Simulation summary

Task: estimate the r²SCAN+rVV10 result for polar Pca2₁ Hf0.5Zr0.5O2 containing Ca on 3.12% of cation sites together with compensating O-site vacancies on 1.56% of O sites ((111) film, εxx = εyy = +3%, single SQS cell (Zr16Hf15CaO63), lowest unconstrained switching pathway found, 32 f.u. switched) (remark: the saddle is unconfirmed).
Answer: transition-state volume per cation 34.37 Å3 and calculated band gap Eg (at the transition state) 4.5 eV

Q: What does PBE0-D4//rev-vdW-DF2 give for the sublimation In2(dmae)2(Me)4(s) → In2(dmae)2(Me)4(g) (molecular crystal, space group Pccn, 4 formula units per primitive cell) (remark: the same calculation in rev-vdW-DF2 missed its lab check on differences between like compounds)?
A: The static energy of sublimation ΔE_sub, phonons and molecular vibrations excluded is 107.8 kJ/mol, the enthalpy of sublimation at 298 K, estimated as the static sublimation energy minus 2RT is 102.9 kJ/mol and the D4 vdW part of the vibrationless sublimation energy is 115.8 kJ/mol.